Q: What does PBEsol give for Sn [Pm-3m] (remark: doubtful)?
A: The mean Fermi speed is 13.42 10⁵ m/s.

Task: estimate the LDA result for L12 In3Sc (-3.6% strain applied along the [111] axis) (remark: doubtful).
Answer: mean Fermi speed 5.632 10⁵ m/s

Task: estimate the AM05 result for CuSiSb2 [P4/mmm] (at 6 GPa) (remark: doubtful).
Answer: mean Fermi speed 10.34 10⁵ m/s

Q: What does PBE give for AlRh2Ir [P4/mmm, tetragonal]?
A: The mean Fermi speed is 3.730 10⁵ m/s.

Q: What does WC give for hcp nickel (under an applied pressure of 4.5 GPa) (remark: doubtful)?
A: The mean Fermi speed is 2.020 10⁵ m/s.

Q: What does r2SCAN give for Ag2CdTl [Pmm2] (-3% uniaxial strain along [100]) (remark: doubtful)?
A: The mean Fermi speed is 9.906 10⁵ m/s.

Q: What does PBE+SOC give for HfZrN2 [P-6m2, hexagonal] (at the lattice parameters of ZrTiN2) (remark: doubtful)?
A: The mean Fermi speed is 5.196 10⁵ m/s.

Q: What does PBEsol give for La2NP [R-3m, rhombohedral] (biaxial ε∥ = -3%, (0001) plane)?
A: The mean Fermi speed is 3.548 10⁵ m/s.

Q: What does r2SCAN give for zirconium nitride [P63/mmc, hexagonal] (-3% strain along the [1-100] axis, no transverse cell relaxation) (remark: doubtful)?
A: The mean Fermi speed is 4.785 10⁵ m/s.

Q: What does PW91 give for Ni2NBr [P3m1, trigonal] (remark: doubtful)?
A: The mean Fermi speed is 2.096 10⁵ m/s.

Q: What does PBE give for WSi2 [Fm-3m]?
A: The mean Fermi speed is 4.848 10⁵ m/s and the energy relative to the P6422 phase is 789.6 meV atom⁻¹.

Q: What does LDA give for 4H-gold [P63/mmc, hexagonal] (remark: doubtful)?
A: The mean Fermi speed is 12.26 10⁵ m/s.